{"compound": "hydroxylated monoclinic ZrO2(-111), with 4.5 bridging OH per nm², carrying the product of O-H* + Ru(EtCp)(dmpd) → O-Ru(EtCp)* + Hdmpd", "system": "reaction Ru(EtCp)* + H2 → RuH* + EtCpH, surface cell area 1.33 nm²", "method": "rev-vdW-DF2//r2SCAN+rVV10", "remark": "not checked against measurements; a barrierless path may exist; from a constrained structure, not a true saddle; includes a rearrangement of the surface", "activation barrier from the adsorbed state [eV]": 0.20}